*AlHCl → *AlH + *Cl on RuAl(100) (Al-terminated) by optB88-vdW//rev-vdW-DF2 (remark: this method puts whole depositions too far uphill) -> reaction energy (each species adsorbed separately) 0.14 eV
the reaction MoH2Cp2* + H* → MoHCp2* + H2* on Mo(110) by r2SCAN+rVV10//rev-vdW-DF2 (remark: this method puts whole depositions too far uphill) -> reaction energy (each species adsorbed separately) -0.84 eV
surface step Co(C2H5)Cl* + H* → CoCl* + C2H6* on the (0001) face of cobalt by rev-vdW-DF2 (remark: this method puts whole depositions too far uphill) -> reaction energy (each species adsorbed separately) 0.20 eV
the reaction Mo(NH)(PF3)* → Mo(NH)* + PF3* on Mo/N-terminated β-Mo2N(001) by optB88-vdW//rev-vdW-DF2 (remark: this method puts whole depositions too far uphill; the program warned about an electronic state) -> reaction energy (each species adsorbed separately) 0.53 eV
OH-terminated disordered RuO2 layer on Ru(0001) at 3.8 OH/nm², modelling native ruthenium oxide, reaction Ru(EtCp)2 → C14H17Ru* + H* (by C-H scission, on the surface's metal atoms; Ru(EtCp)2 = bis(ethylcyclopentadienyl)ruthenium) at a full inhibitor layer of (dimethylamino)trimethylsilane (bound by SiMe3(NMe2) + H* → SiC3H9* + C2H7N; 2.5 per nm²), less one molecule per cell,, lateral cell area: 1.57 nm² by rev-vdW-DF2//r2SCAN+rVV10 (remark: not checked against measurements; its electronic state is in doubt; one patch of a glass that a learned potential made; other bonds change too) -> reaction energy (from the separated reactants to the adsorbed products) -0.08 eV
the reaction CH3CCHCCH* → CH3CCHC* + CH* on Ni/Si-terminated NiSi(111) by rev-vdW-DF2 (remark: not checked against measurements) -> reaction energy (each species adsorbed separately) 0.33 eV
reaction SiI4* → SiI3* + I* on Si-terminated ZrSi2(021) (axes c < a < b) by RPBE//rev-vdW-DF2 (remark: not checked against measurements) -> reaction energy (each species adsorbed separately) -1.14 eV
amorphous Si3N4 with surface densities of 4.3 NH2 and 4.3 NH per nm², reaction N-H* + MoO2(acac)2 → N-MoO2(acac)* + Hacac (MoO2(acac)2 = bis(acetylacetonato)dioxomolybdenum) at a full inhibitor layer of acetic acid (bound by AcOH + NH2* → C2H3O2* + NH3; 4.3 per nm²), lateral cell area: 1.16 nm² by optB88-vdW//r2SCAN+rVV10 (remark: not checked against measurements; its edge-sharing tetrahedra may be unusually reactive; one patch of a glass that a learned potential made; the slab has a lower form) -> reaction energy (from the separated reactants to the adsorbed products) -0.22 eV, reaction energy (from the separated reactants to the separated products) -0.10 eV
splitting of surface-bound N2H4 into 2 surface-bound NH2 fragments on iridium(111) with a pre-existing fluorine coverage of 13.6 atoms per nm², supercell area of 1.03 nm² by optB88-vdW//rev-vdW-DF2 (remark: not checked against measurements) -> reaction energy (each species adsorbed separately) 0.21 eV
W(110) with 3.5 Br per nm² on its terrace, etch step *WBr2 + *Br → WBr3(g) (the W is an adatom, and takes Br from the terrace), 1.13 nm² cell by rev-vdW-DF2//r2SCAN+rVV10 (remark: not checked against measurements) -> reaction energy (to the adsorbed products, before desorption) 0.84 eV
the reaction Cu(dmap)2* → Cu(CH3N(CH3)CH2C(CH3)O)(dmap)* + H* on Al-terminated θ-CuAl2(001), dmap: 1-dimethylamino-2-propoxide by RPBE//rev-vdW-DF2 (remark: this method puts whole depositions too far uphill; a bond is so stretched that an adsorbate may be little more than its pieces) -> reaction energy (each species adsorbed separately) 0.40 eV
elementary step Al(CH3)* → Al* + CH3* on the (211) surface of rhodium by r2SCAN+rVV10//rev-vdW-DF2 (remark: this method puts whole depositions too far uphill; the slab's lower magnetic state isn't used) -> reaction energy (each species adsorbed separately) -0.13 eV
the reaction Ru(C2H5)* → Ru* + C2H5* on Ru(10-15) by r2SCAN+rVV10//rev-vdW-DF2 (remark: this method puts whole depositions too far uphill) -> reaction energy (each species adsorbed separately) 0.13 eV
Si3H8* → SiH3SiH2SiH2* + H* on the Mo/Si-terminated (110) surface of tetragonal MoSi2 by optB88-vdW//rev-vdW-DF2 (remark: not checked against measurements; an adsorbate has partly split; a bond is so stretched that an adsorbate may be little more than its pieces) -> reaction energy (each species adsorbed separately) -0.09 eV
amorphous HfO2 with 6.7 OH per nm², reaction O-H* + HfCl4 → O-HfCl3* + HCl at a full inhibitor layer of acetylacetone (enol) (bound by Hacac + OH* → C5H7O2* + H2O; 3.3 per nm²), 1.19 nm² cell by optB88-vdW//r2SCAN+rVV10 (remark: not checked against measurements; one patch of a glass that a learned potential made) -> reaction energy (from the separated reactants to the adsorbed products) -0.49 eV, reaction energy (from the separated reactants to the separated products) 0.02 eV
decomposition Si2H6* → SiH3SiH2* + H* over Si-terminated PtSi(011), indexed with b < a < c by optB88-vdW//rev-vdW-DF2 (remark: not checked against measurements) -> reaction energy (each species adsorbed separately) -1.34 eV
Ti(0001) with 5.1 Cl per nm² on its terrace, etch step *TiCl2 + *Cl → TiCl3(g) (the Ti is an adatom, and takes Cl from the terrace), 1.19 nm² cell by RPBE//r2SCAN+rVV10 (remark: not checked against measurements; its electronic state is in doubt; r2SCAN+rVV10's magnetism here may be an artefact; the product is barely a minimum) -> reaction energy (to the adsorbed products, before desorption) 0.29 eV
otherwise adsorbate-free Si(001)-(2×1), reaction GeH3* → GeH2* + H* (decomposition of an adsorbed fragment; the group's H moves to a surface Si atom that is three or more bonds from its site, and its Ge atom bonds to a surface Si atom that is two bonds from its site) at the two atoms of one dimer (Si-GeH3 and Si-H), 2.36 nm² slab cell by RPBE//r2SCAN+rVV10 (remark: not checked against measurements) -> reaction energy (to the product, at the best site found) -0.86 eV
the reaction CHCHCHCHCHCHCCH* → CHCHCHCHCHCHCC* + H* on Cu(111) by rev-vdW-DF2 (remark: not checked against measurements) -> reaction energy (each species adsorbed separately) 0.28 eV
the reaction WOI3* → WOI2* + I* on Si-terminated tetragonal WSi2(112) by rev-vdW-DF2 (remark: this method puts whole depositions too far uphill; the surface itself rearranges) -> reaction energy (each species adsorbed separately) -0.63 eV
otherwise Cl-passivated Ge(001)-2×1 surface, reaction GaCl3(g) → GaCl2* + Cl* (dissociative adsorption) at the two atoms of one dimer (bare Ge and bare Ge), 2.56 nm² slab cell by r2SCAN+rVV10 (remark: not checked against measurements) -> reaction energy (from the separated reactants to the product) -1.74 eV
loss of one H atom from adsorbed CH3NC(CH3)NCH2 to the Al/Rh-terminated RhAl(110) surface, leaving CH3NC(CH3)NCH* and H* by rev-vdW-DF2 (remark: not checked against measurements) -> reaction energy (each species adsorbed separately) 0.12 eV
Al(C2H5)2* dissociation into Al(C2H5)* and C2H5* on the Al/Co-terminated CoAl(110) surface by optB88-vdW//rev-vdW-DF2 (remark: this method puts whole depositions too far uphill) -> reaction energy (each species adsorbed separately) -0.36 eV
bare C54-TiSi2(001) slab, reaction MoO2Cl2 → MoOCl* + O* + Cl* (in which further bonds part too), lateral cell area: 1.57 nm² by r2SCAN+rVV10 (remark: not checked against measurements; other bonds change too; the slab has a lower form) -> reaction energy (from the separated reactants to the adsorbed products, with the surface annealed) -6.13 eV